DFT results

Task: estimate the r2SCAN+rVV10 result for Sn(NMe2)4 adsorbed on bare rutile TiO2(110) (intact molecule, surface coverage 0.87 nm^-2) (remark: at best metastable, as a reacted form is lower in r2SCAN+rVV10).
Answer: surface deformation energy 0.95 eV, adsorbate distortion energy 1.08 eV, ΔE_int of the deformed adsorbate and slab -4.14 eV and nonlocal dispersion contribution to the adsorption energy -1.06 eV

Q: What does r2SCAN+rVV10 give for B2H6 adsorbed on bare GaAs(110) (coverage 0.74 per nm², intact)?
A: The surface deformation energy is 0.01 eV, the adsorbate distortion energy is 0.02 eV, the ΔE_int of the deformed adsorbate and slab is -0.37 eV and the nonlocal dispersion contribution to the adsorption energy is -0.17 eV.

Task: estimate the r2SCAN+rVV10 result for WCl5 adsorbed on Si0.5Ge0.5(100)-(2×1), with one Cl on each dimer atom (coverage 0.82 per nm², intact) (remark: one random arrangement of the alloy).
Answer: surface deformation energy 0.00 eV, adsorbate distortion energy 0.00 eV, ΔE_int of the deformed adsorbate and slab -0.40 eV, nonlocal dispersion contribution to the adsorption energy -0.29 eV, change in zero-point energy upon adsorption 0.01 eV and highest adsorbate harmonic frequency 418 cm-1

Task: estimate the r2SCAN+rVV10 result for AlHMe2 adsorbed on bare monoclinic ZrO2(-111) (intact molecule, surface coverage 0.75 nm^-2).
Answer: surface deformation energy 0.69 eV, adsorbate distortion energy 0.77 eV, ΔE_int of the deformed adsorbate and slab -4.14 eV and nonlocal dispersion contribution to the adsorption energy -0.33 eV